DFT results

| formula | case | method | Wiberg bond order of the Au–C bond to the ligand | Au–OH Wiberg bond index |
|---|---|---|---|---|
| [Au(C5H7O2)(OH)]⁻ in aqueous solution | linear, singlet, ligand bound by 1 C; ligand, in any protonation state: acetylacetonate | ωB97M-V/SMD//B3LYP-D4 with no outer waters | 0.40 | 0.38 |